Fe₂KS₃ (space group Cmcm) by r2SCAN -> theoretical band gap 1.34 eV
Au₂BaSiSe₄ (space group I222) by DD-RSH-CAM with spin-orbit coupling -> theoretical band gap 1.64 eV